Crystal; System; Functional; Remark; Ru-C distance in the transition state (breaking bond) [Å]; Magnitude of the transition state's imaginary frequency (rigid slab) [cm-1]; Net Bader charge on the adsorbate in the transition state [e]; Zero-point correction to the forward barrier [eV]
the reaction Ru(cymene)(chd)* → Ru(cymene)* + chd* on Ru(0001) precovered with 0.6 cymene per nm²; 1.59 nm² cell, chd: 1,3-cyclohexadiene, cymene: p-cymene; rev-vdW-DF2; "DFT didn't follow the whole path; the saddle is mainly another motion than the bond's breaking"; 3.86; 96; -0.35; -0.12